AlCdSbSe [R3m] was studied in MGGAC, where its me* equals 0.19 m_0.
Within BEEF-vdW, GaAlCdSe3Te [P1] is found to have a me* of 0.17 m_0.
Within PBEsol, Zn5Al2S8 [I-4m2] is found to have a me* of 0.21 m_0.
PN2Cl5 [P1] was studied in rev-vdW-DF2, where its me* equals 2.54 m_0.
CsRb2LiF4 [Imm2] was studied in HSE06, where its me* equals 0.51 m_0.
Within vdW-DF, Cs2Mg2SbBi [P4mm] is found to have a me* of 0.10 m_0.
Within PBEsol, GaAl4N5 [I-4] (remark: doubtful) is found to have a me* of 0.37 m_0.
Within LDA, Bi3SbTe4I4 [P3m1] is found to have a me* of 0.53 m_0.
Within HSE06, AlGa4LuP6 [P3m1] is found to have a me* of 0.86 m_0.
Within r2SCAN-L, LiScTe2 [R-3m] is found to have a me* of 0.57 m_0.
FeAsF6 [R-3] was studied in r2SCAN+rVV10 (remark: not the ground state), where its me* equals 2.00 m_0.
Within TASK, RbLi2YCl6 [R-3] (remark: doubtful) is found to have a me* of 3.11 m_0.
Zn2MgS2Te [Imm2] was studied in LDA, where its me* equals 0.15 m_0.
Within PBEsol, CaBaS4 [P2/c] is found to have a me* of 0.61 m_0.
Na2MoOF5 [I4mm] was studied in PBEsol (remark: doubtful), where its me* equals 6.16 m_0.
Within v2-sregTM, AgGa3As2Te2 [P-4m2] (remark: doubtful: the gap is so narrow that the bands may be inverted) is found to have a me* of 0.03 m_0.
Within PBEsol, Al2CS [P-4m2] is found to have a me* of 0.26 m_0.
Within PBEsol, MoKLiO4 [I-4] (remark: doubtful) is found to have a me* of 3.43 m_0.
Within PBEsol, K3Au2I [P4/mmm] is found to have a me* of 0.32 m_0.
MgPb2Se3 [P-3m1] (+1.2% biaxial strain in the (0001) plane) was studied in LDA, where its me* equals 0.12 m_0.
Within r2SCAN+rVV10, W4Te5Se3 [Cm] (remark: doubtful) is found to have a me* of 0.47 m_0.
Mg2SnSiP4 [I-4] was studied in PBEsol (remark: doubtful), where its me* equals 0.59 m_0.
Within TASK, Ga4ZnCaO8 [F-43m] is found to have a me* of 0.31 m_0.
Ca2SrTeSe2 [Cm] was studied in PBEsol (remark: doubtful: it relaxed to a cell whose proportions differ from the given one's by over 8%), where its me* equals 0.36 m_0.
yttrium monoaluminate [Imma] was studied in PBEsol, where its me* equals 0.78 m_0.
Within MS1, Ca4TeSF4 [C2/m] is found to have a me* of 0.64 m_0.
SnSiS2Se2 [C2] was studied in r2SCAN, where its me* equals 0.89 m_0.
Within r2SCAN, Al3AgAs2Se2 [P-4m2] is found to have a me* of 0.16 m_0.
PbNb2O6 [C2/m] was studied in AM05, where its me* equals 0.92 m_0.
Within N12, Cu2ZnGeS3Te [Cm] is found to have a me* of 0.13 m_0.
Within PBEsol, lead indium tantalate [P4/mmm] (remark: doubtful) is found to have a me* of 0.45 m_0.
Within r2SCAN, ZnHg2CdTe4 [P3m1] (remark: doubtful: the gap is so narrow that the bands may be inverted) is found to have a me* of 0.03 m_0.